1. Bi<sub>2</sub>Se [P-3m1, No. 164]: r²SCAN+rVV10 formation energy -0.24 eV/atom